Computed values

crystal, case, functional, remark, result
W substituting for Al at the Σ3 (112)[1-10] symmetric tilt grain boundary in CsCl-type RuAl, one solute atom per 0.87 nm², PBEsol, not checked against measurements, Rice-Wang change in the work of separation per solute atom (negative if embrittling) (solute left where the cleavage finds it) 1.21 eV
Sn at the Ta-terminated Cu(111)/B1-TaN(111) coincidence interface, "1 solute per 0.72 nm², 13:9 surface unit cell match, twist angle 13.9°, TaN strain -2.3% and -2.3%", r2SCAN, "this method missed its lab check; an idealized interface, with no sites tried inside the TaN; the partner has distorted; the conductor would break within itself first", Rice-Wang change in the work of separation per solute atom (negative if embrittling) (solute on the TaN fracture surface) -1.46 eV; change in the work of separation per area (solute on the TaN fracture surface) -0.33 J/m²
Si substituting for Ru at the coincidence interface of RuAl(110) with Si-terminated 3C-SiC(111), "one solute atom per 1.64 nm², matched at 13:20 surface cells, rotated by 16.1°, SiC strained by 0.8% and -1.3%", r2SCAN, "this method missed its lab check; an idealized interface, with no sites tried inside the SiC; the host has moments that may be an artifact; includes a transfer of charge that parted faces wouldn't have", Rice-Wang change in the work of separation per solute atom (negative if embrittling) (solute on the SiC fracture surface) 0.12 eV; change in the work of separation per area (solute on the SiC fracture surface) 0.01 J/m²
S at the Σ3 (111)[1-10] symmetric tilt grain boundary in fcc Cu, one solute atom per 0.66 nm², RPBE, only its sign in r2SCAN was checked against measurements, Rice-Wang change in the work of separation per solute atom (negative if embrittling) (solute at its most stable site on either fracture surface) -1.99 eV
Si at the Σ9 symmetric tilt boundary with GB plane (221) and tilt axis [1-10] in bcc Mo, 1 solute atom per 0.89 nm², PBEsol, only its sign in r2SCAN was checked against measurements, Rice-Wang change in the work of separation per solute atom (negative if embrittling) (solute at its most stable site on either fracture surface) -0.15 eV
C_Si substitution at the CSL Σ5 (310)[001] symmetric tilt boundary in CaF2-structured NiSi2, 1 solute atom per 0.92 nm², r2SCAN, "not checked against measurements; the fracture surfaces are metastable; a lower, rearranged form isn't counted; the cut leaves faces that lie above the crystal's plain ones", Rice-Wang change in the work of separation per solute atom (negative if embrittling) (solute at its most stable site on either fracture surface) -0.18 eV; change in the work of separation per area (solute at its most stable site on either fracture surface) -0.03 J/m²; free-surface segregation energy from a substitutional site in bulk NiSi2 (negative if bound) (solute at its most stable site on either fracture surface) -2.31 eV
Si at the coincidence interface of Mo(110) with Ti-terminated TiN(111), "one solute atom per 0.98 nm², matched at 14:13 surface cells, rotated by 0.8°, TiN strained by 0.2% and -2.7%", RPBE, "the same calculation in r2SCAN missed its lab check; an idealized interface, with no sites tried inside the TiN", Rice-Wang change in the work of separation per solute atom (negative if embrittling) (solute on the Mo fracture surface) -0.66 eV
tungsten at the (10-13)[1-210] symmetric tilt grain boundary in hcp ruthenium, 1 solute atom per 0.67 nm², RPBE, only its sign in r2SCAN was checked against measurements, Rice-Wang change in the work of separation per solute atom (negative if embrittling) (solute left where the cleavage finds it) 0.59 eV
molybdenum atom replacing aluminum at the Σ3 [1-10](112) symmetric tilt grain boundary in RhAl of CsCl type, 1 solute atom per 0.87 nm², r2SCAN, not checked against measurements, Rice-Wang change in the work of separation per solute atom (negative if embrittling) (solute at its most stable site on either fracture surface) -0.54 eV; change in the work of separation per area (solute at its most stable site on either fracture surface) -0.10 J/m²; free-surface segregation energy from a substitutional site in bulk RhAl (negative if bound) (solute at its most stable site on either fracture surface) -1.18 eV
S at the Σ5 (310)[001] symmetric tilt grain boundary in fcc Rh, one solute atom per 0.91 nm², r2SCAN, only its sign was checked against measurements, Rice-Wang change in the work of separation per solute atom (negative if embrittling) (solute left where the cleavage finds it) -1.96 eV; change in the work of separation per area (solute left where the cleavage finds it) -0.34 J/m²
S substituting for Si at the coincidence interface of Si-terminated CoSi2(111) with bcc Ta(110), "interfacial solute density of one atom per 1.22 nm², 5:8 surface cells in coincidence at 24.7°, tantalum layer strained by 0.5% and -1.5%", PBEsol, "the same calculation in r2SCAN missed its lab check; an idealized interface, with no sites tried inside the Ta; the conductor would break within itself first", Rice-Wang change in the work of separation per solute atom (negative if embrittling) (solute on the CoSi2 fracture surface) -0.93 eV
P substitution for Ni at the (101) TB in MnP-type NiSi, 1 solute atom per 1.01 nm², PBEsol, not checked against measurements; the fracture surfaces are metastable, Rice-Wang change in the work of separation per solute atom (negative if embrittling) (solute left where the cleavage finds it) -1.37 eV